| crystal | space group | theory | remark | ΔH$_{mix}$ from the P63/mmc end members Ru and Ir [meV atom⁻¹] |
|---|---|---|---|---|
| RuIr$_7$ | P$\bar{6}$m2, #187 | DFT (LDA) | doubtful: it includes the strain energy of another functional's geometry | -25.40 |